{"formula": "tetragonal HfTe", "sg": "P4/nmm", "xc": "GW (G₀W₀@PBEsol)", "calculated E_gap [eV]": 0.00}
{"formula": "rhombohedral BiSb2Te4", "sg": "R-3m", "xc": "rev-vdW-DF2", "calculated E_gap [eV]": 0.00}
{"formula": "tetragonal CaGe2", "sg": "P42/mnm", "xc": "r2SCAN+D3(BJ)", "calculated E_gap [eV]": 0.00}
{"formula": "orthorhombic CS2", "sg": "Pbcn", "xc": "HSE06+D3", "calculated E_gap [eV]": 4.08}
{"formula": "tetragonal Hf4FeIr3", "sg": "I4/mmm", "xc": "hybrid DFT (HSE06)", "calculated E_gap [eV]": 0.00}
{"formula": "C2H6Br5SeTa", "sg": "Cmc21", "case": "at 4 GPa", "xc": "RS-DDH", "calculated E_gap [eV]": 3.12}
{"formula": "monoclinic MgZn3Hf4N8", "sg": "C2", "xc": "RS-DDH", "calculated E_gap [eV]": 3.42}
{"formula": "hexagonal Ti4PbSiC2", "sg": "P-6m2", "xc": "hybrid DFT (HSE06)", "calculated E_gap [eV]": 0.00}